formula; space group; case; lab value; theory; remark; result
monoclinic Ir₂PtGe₄(001) surface; C2/m; film 16.9 angstroms in thickness; -; r2SCAN meta-GGA; -; N(E) within ~0.2 eV of EF 0.397 states/eV per atom
1T-NbS₂; P3̄m1; -; -; GFN1-xTB (tight binding); -; N(E) within ~0.4 eV of EF 0.929 states/eV per atom
monoclinic ordered MoSe₀.₅Te₁.₅; P2/m; 2D sheet, 2-layer slab; -; MS-PBEl; -; electron affinity 3.98 eV
MgZnGeO4; Imma; -; -; GGA-PBEsol; -; CBM effective mass 0.27 m_0
MnFe2Ni; R-3m; (11-20) surface, 6.1 Å film; -; MEAM (force field); -; γ_surf 2.02 J/m2
orthorhombic Cu₂SnS₃(010) surface; Fdd2; film 11.4 angstroms in thickness; -; HISS; doubtful: it includes the strain energy of another functional's geometry; γ_surf 0.50 J/m2
ZnMoO4; C2/c; -; ZnMoO4 (wolframite, P2/c): band gap = 3.22 eV; HISS; -; calculated minimum vertical band gap 4.935 eV
Co2AuTe4; I41/amd; neutral Te-on-Au antisite, 28-atom cell; -; GGA-PBEsol; -; N(E) within ~0.4 eV of EF 0.453 states/eV per atom